dolomite MgCaC2O6 (space group R-3), (0001) biaxial strain, ε = -2%
functional: PBEsol
elastic strain energy: 6.007 meV per atom
mean biaxial stress (tension positive): -4.315 GPa

delafossite AgInO2 (space group R-3m), +0.5% biaxial strain in the (0001) plane
functional: CHGNet 0.3.0 (machine-learned potential)
elastic strain energy: 0.380 meV per atom
mean biaxial stress (tension positive): 0.779 GPa

ordered Mg0.5Cd0.5S (space group P3m1), -1.5% [0001] uniaxial strain
functional: PET-OMAD-S+D3(BJ) (machine-learned potential)
elastic strain energy: 0.923 meV per atom
uniaxial tensile stress (negative in compression): -0.836 GPa

L11 PtCu (space group R-3m), +4.5% uniaxial strain along [0001]
functional: EAM (force field)
elastic strain energy: 16.33 meV per atom
uniaxial tensile stress (negative in compression): 9.330 GPa

InGaN2 (space group R3m), +3.6% uniaxial strain along [0001]
functional: GFN1-xTB (tight binding)
elastic strain energy: 7.163 meV per atom
uniaxial tensile stress (negative in compression): 4.345 GPa

Al, (110) biaxial strain, ε = +1%
functional: MEAM (force field)
elastic strain energy: 1.230 meV per atom
mean biaxial stress (tension positive): 1.183 GPa

ordered Ge0.5Si0.5C (space group P-4m2), +2% biaxial (100) strain at constant perpendicular cell length
functional: PET-OMat-S+D3(BJ) (machine-learned potential)
elastic strain energy: 13.49 meV per atom
mean biaxial stress (tension positive): 9.352 GPa

Al2InP2As (space group I-4m2), (001) biaxial strain, ε = +3%
functional: revTPSS
elastic strain energy: 12.46 meV per atom
mean biaxial stress (tension positive): 2.863 GPa

SiGe (space group Pmma), -1.5% biaxial strain in the (001) plane, other dimensions held
functional: GFN1-xTB (tight binding)
elastic strain energy: 6.007 meV per atom
mean biaxial stress (tension positive): -2.861 GPa

B2NP (space group P-4m2), +1.5% [001] uniaxial strain
functional: optB88-vdW
elastic strain energy: 2.787 meV per atom
uniaxial tensile stress (negative in compression): 6.651 GPa

zinc-blende BeSe (space group F-43m), -1.2% uniaxial strain along [110]
functional: GFN1-xTB (tight binding)
elastic strain energy: 1.334 meV per atom
uniaxial tensile stress (negative in compression): -2.126 GPa

TiSb2 (space group I4/mcm), (001) biaxial strain, ε = +0.5%
functional: PBEsol
elastic strain energy: 0.678 meV per atom
mean biaxial stress (tension positive): 0.964 GPa

hcp Zn, (11-20) biaxial strain, ε = +4.5%
functional: PET-MAD-S 1.6 (machine-learned potential)
remark: doubtful: it relaxed to a cell whose proportions differ from the given one's by over 8%
elastic strain energy: 25.52 meV per atom
mean biaxial stress (tension positive): 5.521 GPa

MgZnO2 (space group R-3m), -1.6% uniaxial strain along [1-100]
functional: rigid-ion Morse (force field)
elastic strain energy: 2.080 meV per atom
uniaxial tensile stress (negative in compression): -4.494 GPa

γ-AlTi, +3% biaxial (001) strain at constant perpendicular cell length
functional: r2SCAN
remark: doubtful
elastic strain energy: 23.70 meV per atom

white tin (Sn), (001) biaxial strain, ε = -1.6%
functional: PET-OMAD-S (machine-learned potential)
elastic strain energy: 5.142 meV per atom
mean biaxial stress (tension positive): -2.036 GPa

Ag, +1.5% biaxial (001) strain at constant perpendicular cell length
functional: SevenNet-l3i5 (machine-learned potential)
elastic strain energy: 4.685 meV per atom
mean biaxial stress (tension positive): 2.655 GPa

HgSrO2 (space group R-3m), (0001) biaxial strain, ε = +1.5%
functional: r2SCAN
elastic strain energy: 2.071 meV per atom
mean biaxial stress (tension positive): 1.246 GPa

B2 CuPd (space group Pm-3m), (001) biaxial strain, ε = +2.4%
functional: SevenNet-0 (machine-learned potential)
elastic strain energy: 0.575 meV per atom
mean biaxial stress (tension positive): 0.409 GPa

MgHgS2 (space group P-4m2), -3% uniaxial strain along [001]
functional: PET-MAD-S 1.6+D3(BJ) (machine-learned potential)
elastic strain energy: 1.322 meV per atom
uniaxial tensile stress (negative in compression): -0.566 GPa

antifluorite K2Te, (001) biaxial strain, ε = -1%
functional: PBE+D3
elastic strain energy: 0.756 meV per atom
mean biaxial stress (tension positive): -0.230 GPa

ordered Ge0.75Si0.25 (space group P-4m2), +4.5% [001] uniaxial strain
functional: MS2
elastic strain energy: 15.37 meV per atom
uniaxial tensile stress (negative in compression): 5.129 GPa

2H-SnS2 (space group P-3m1), +2% biaxial strain in the (0001) plane
functional: SevenNet-l3i5+D3(BJ) (machine-learned potential)
elastic strain energy: 7.568 meV per atom
mean biaxial stress (tension positive): 2.575 GPa

LaIn3 (space group Pm-3m), +4.5% uniaxial strain along [110], other dimensions held
functional: PBEsol
remark: doubtful
elastic strain energy: 15.53 meV per atom

beta-NaN3, +1.6% biaxial (0001) strain at constant perpendicular cell length
functional: PET-OMAD-S (machine-learned potential)
elastic strain energy: 1.091 meV per atom
mean biaxial stress (tension positive): 0.739 GPa

PtRb2C2 (space group P-3m1), (0001) biaxial strain, ε = +1.5%
functional: PBEsol
elastic strain energy: 1.788 meV per atom
mean biaxial stress (tension positive): 0.773 GPa

RbO3Br (space group R3m), (0001) biaxial strain, ε = +0.5%
functional: WC
elastic strain energy: 0.100 meV per atom
mean biaxial stress (tension positive): 0.209 GPa

cuprite (Cu2O), -1.5% biaxial (001) strain at constant perpendicular cell length
functional: PET-OMAD-S+D3(BJ) (machine-learned potential)
elastic strain energy: 4.835 meV per atom
mean biaxial stress (tension positive): -4.336 GPa

wurtzite InN (space group P63mc), +0.5% uniaxial strain along [0001]
functional: PBE+D4
elastic strain energy: 0.174 meV per atom
uniaxial tensile stress (negative in compression): 0.864 GPa

tetragonal PtS, (001) biaxial strain, ε = -4.5%
functional: PBEsol
elastic strain energy: 37.54 meV per atom
mean biaxial stress (tension positive): -7.345 GPa

hexagonal diamond Si, (0001) biaxial strain, ε = +1%
functional: SCAN
elastic strain energy: 2.986 meV per atom
mean biaxial stress (tension positive): 2.427 GPa

delafossite CuAlO2 (space group R-3m), -1% biaxial strain in the (0001) plane
functional: PBEsol
elastic strain energy: 2.429 meV per atom
mean biaxial stress (tension positive): -3.639 GPa